Calculated properties

Calculations on BaF2 [Fm-3m, no. 225] (CaF2-type, under pure shear stress on (111) along [11-2]) with r2SCAN (remark: past the peak, where the crystal may have given way; past the first instability in r2SCAN) yield an ε⊥ (normal to the slip plane) at shear strain γ = 35.9% of 11.6 %.

Calculations on BaTiO3 [P4mm] (tetragonal perovskite structure, in shear on (010) along [101], other stresses relaxed) with r2SCAN (remark: in r2SCAN the structure is unstable, or nearly so, even before it's strained; the structure may change to another form before the highest stress; past the peak, where the crystal may have given way) yield an ε⊥ (normal to the slip plane) at shear strain γ = 36.8% of 43.7 %.

Calculations on InAs [F-43m, no. 216] (biaxial tension, εxx = εyy, σzz = 0, z ⊥ (100)) with r2SCAN yield a strain along the plane normal under 22% biaxial strain of -46.5 %.